Calculated properties

Within rev-vdW-DF2//r2SCAN+rVV10, the reaction In* + 3 F* + iPrOH(g) → In vacancy + InF2(OiPr)(g) + HF(g) at a top In atom (originally bonded to 6 F) on (01$\bar{1}$2) surface of InF$_{3}$ (in-plane supercell area: 1.17 nm2) (remark: r2SCAN+rVV10 missed its lab check on which materials etch) is found to have an overall reaction energy per atom removed of 4.41 eV.
Within RPBE//r2SCAN+rVV10, the etch reaction GaF3(s) + H2O(g) → GaF2(OH)(g) + HF(g) of bulk GaF3 (R-3c) (remark: only r2SCAN+rVV10 has a lab check's verdict) is found to have an overall reaction energy per atom removed of 1.32 eV.
Within rev-vdW-DF2//r2SCAN+rVV10, the reaction Ni* + 2 HCl(g) + PMe3(g) → Ni vacancy holding 2 H + NiCl2(PMe3)(g) at a top Ni atom (originally bonded to 5 O) on bare NiO(100) surface (in-plane supercell area: 1.38 nm2) (remark: not checked against measurements; a structure isn't fully relaxed; another spin state is close in energy) is found to have an overall reaction energy per atom removed of -1.76 eV.
Within RPBE//r2SCAN+rVV10, the reaction Hf* + 4 F* + 2 PMe3(g) → Hf vacancy + HfF4(PMe3)2(g) at a top Hf atom (originally bonded to 6 F) on amorphous HfOF$_{2}$ (a-HfOF$_{2}$) (in-plane supercell area: 1.39 nm2) (remark: not checked against measurements; one site of one small amorphous model) is found to have an overall reaction energy per atom removed of 0.01 eV.
The etch reaction MgF2(s) + 2 H(Me2amd)(g) → Mg(Me2amd)2(g) + 2 HF(g) (Me2amd = N,N'-dimethylacetamidinate) of MgF$_{2}$ in its bulk form (P42/mnm) was studied in r2SCAN+rVV10, where its overall reaction energy per atom removed equals 4.53 eV.
The etch reaction MnCl2(s) + 2 iPrOH(g) → Mn(OiPr)2(g) + 2 HCl(g) of MnCl$_{2}$ in its bulk form (R-3m) was studied in ωB97M-V//r2SCAN+rVV10 (remark: only r2SCAN+rVV10 has a lab check's verdict), where its overall reaction energy per atom removed equals 4.32 eV.
The etch reaction SnF4(s) + NH3(g) → SnF3(NH2)(g) + HF(g) of SnF$_{4}$ in its bulk form (I4/mmm) was studied in RPBE//r2SCAN+rVV10 (remark: only r2SCAN+rVV10 has a lab check's verdict), where its overall reaction energy per atom removed equals 0.62 eV.
Within RPBE//r2SCAN+rVV10, the reaction Zr* + 4 F* + 2 CH3COOH(g) → ZrF2(CH3COO)2(g) + 2 HF(g) at the added Zr atom (originally bonded to 6 F) on β-ZrF$_{4}$(100) with one additional formula unit of ZrF$_{4}$ (in-plane supercell area: 1.54 nm2) (remark: r2SCAN+rVV10 missed its lab check on which materials etch) is found to have an overall reaction energy per atom removed of 0.48 eV.
The etch reaction CdF2(s) + HCOOH(g) → CdF(HCOO)(g) + HF(g) of CdF$_{2}$ in its bulk form (Fm-3m) was studied in RPBE//r2SCAN+rVV10 (remark: only r2SCAN+rVV10 has a lab check's verdict), where its overall reaction energy per atom removed equals 1.31 eV.
Within rev-vdW-DF2//r2SCAN+rVV10, the etch reaction CuBr(s) + CO(g) → CuBr(CO)(g) of CuBr in its bulk form (F-43m) (remark: only r2SCAN+rVV10 has a lab check's verdict) is found to have an overall reaction energy per atom removed of 0.15 eV.
The reaction Sn* + 4 iPrOH(g) → Sn vacancy holding 4 H + Sn(OiPr)4(g) at a top Sn atom (originally bonded to 5 O) on clean (110) facet of rutile-structured SnO$_{2}$ (in-plane supercell area: 1.29 nm2) was studied in r2SCAN+rVV10 (remark: this method missed its lab check on which materials etch; sensitive to the slab's thickness), where its overall reaction energy per atom removed equals -0.63 eV.
Within r2SCAN+rVV10, the reaction Y* + 3 F* + HI(g) → Y vacancy + YF2I(g) + HF(g) at a top Y atom (originally bonded to 3 O and 3 F) on fluorine-terminated bixbyite-type Y$_{2}$O$_{3}$(111) with a F surface density of 3.1 nm⁻² (in-plane supercell area: 1.94 nm2) (remark: this method missed its lab check on which materials etch) is found to have an overall reaction energy per atom removed of 8.75 eV.
Within rev-vdW-DF2//r2SCAN+rVV10, the etch reaction CaF2(s) + 2 PMe3(g) → CaF2(PMe3)2(g) of CaF$_{2}$ in its bulk form (Fm-3m) (remark: only r2SCAN+rVV10 has a lab check's verdict) is found to have an overall reaction energy per atom removed of 2.63 eV.
Within HSE06-D3(BJ)//r2SCAN+rVV10, the reaction Al* + 3 F* + 2 Hdmae(g) → AlF(dmae)2(g) + 2 HF(g) (dmae = 2-dimethylaminoethoxide) at the added Al atom (originally bonded to 5 F) on α-AlF$_{3}$(01$\bar{1}$2) plus one AlF$_{3}$ unit (in-plane supercell area: 1.92 nm2) (remark: r2SCAN+rVV10 missed its lab check on which materials etch) is found to have an overall reaction energy per atom removed of 2.20 eV.
The reaction Sr* + 2 F* + NH3(g) → Sr vacancy + SrF2(NH3)(g) at a top Sr atom (originally bonded to 7 F) on (111) surface of SrF$_{2}$ (in-plane supercell area: 1.29 nm2) was studied in HSE06-D3(BJ)//r2SCAN+rVV10 (remark: not checked against measurements), where its overall reaction energy per atom removed equals 5.81 eV.
Within RPBE//r2SCAN+rVV10, the reaction Ga* + 3 HCl(g) + THF(g) → Ga vacancy holding 3 H + GaCl3(THF)(g) at a top Ga atom (originally bonded to 3 O) on clean (010)-oriented β-Ga$_{2}$O$_{3}$ slab (in-plane supercell area: 1.37 nm2) (remark: not checked against measurements; the surface is metastable, as it has a lower form) is found to have an overall reaction energy per atom removed of -4.59 eV.